DFT results

## triclinic C9H20Cl2N2O5Pt (P-1)
r2SCAN + spin-orbit coupling results
valence-band spin splitting: 0.00 meV
coefficient α of the SOC-induced valence-band spin splitting: 0.00 eV Å
spin splitting of the conduction band: 0.00 meV
CB spin-splitting coefficient α: 0.00 eV Å

## NiC2N2H4S4 (P21/c)
r2SCAN + spin-orbit coupling results
valence-band spin splitting: 0.00 meV
coefficient α of the SOC-induced valence-band spin splitting: 0.00 eV Å
spin splitting of the conduction band: 0.00 meV
CB spin-splitting coefficient α: 0.00 eV Å